Computed values

With DFT (r2SCAN), we obtain for MgPdCuSi (F-43m) a states at the Fermi level of 0.25 per eV per atom.
With DFT (r2SCAN), we obtain for Ca2Au3Ga4 (Cmce) a states at the Fermi level of 0.40 per eV per atom.
With r2SCAN+rVV10, we obtain for AuNb8Se20 (C2/m) a states at the Fermi level of 0.32 per eV per atom.
Calculations on MgPd4Zn (C2/m) with DFT (r2SCAN) yield a states at the Fermi level of 0.30 per eV per atom.
With DFT (r2SCAN), we obtain for IrPtTi6 (Pm-3) a states at the Fermi level of 0.74 per eV per atom.
Calculations on La2Pd4Sb3Sc (P-4m2) with DFT (r2SCAN) yield a states at the Fermi level of 0.45 per eV per atom.
Calculations on Ga2MnNiRh4 (P4/mmm) with DFT (r2SCAN) yield a states at the Fermi level of 0.28 per eV per atom.
With DFT (r2SCAN), we obtain for Ir3La7 (P6_3mc) a states at the Fermi level of 1.05 per eV per atom.